Computed values

| Crystal | System | Theory | Remark | Gibbs energy of the second intermediate relative to the separated reactants (with the bond broken and a new group on the center, 25 °C) [kJ/mol] |
|---|---|---|---|---|
| Si–Ge bond cleavage in SiH₂(GeH₃)-GeH₃ (a cluster model of SiGe) by HF in aqueous solution | 4 further explicit waters, etchant at 1 mol/L, associative path | LC-ωPBE-D3(BJ)/SMD//B3LYP-D4 | this method missed its lab check; a structure keeps a stray imaginary mode | 114.3 |